- InGaZnO4 (indium gallium zinc oxide) in P2/m, Rh(Ga), ordered cation arrangement, net magnetization 1 μB (q = +1), 2 μB (q = 0): DD-r2SCAN (remark: from an extrapolated curve; such barriers missed their lab check, and real ones can be far lower) classical barrier to hole trapping by the defect in charge state 0, from configuration-coordinate curves 0.13 eV
- the aqueous cleavage of the Si-H bond of SiH2(SiH3)-H (a cluster model of silicon) by OH⁻, 3 further explicit waters, etchant at 1 mol/L, associative path: B3LYP-D4/C-PCM (remark: this method missed its lab check) increase in Gibbs energy at 25 °C across the pair of points setting the barrier in ωB97M-V 89.1 kJ/mol